An ultrathin sheet of Hf2S3Se was studied in HSE06, where its calculated widest gap near the Fermi level equals 1.854 eV and its calculated gap between filled and empty levels equals 1.854 eV.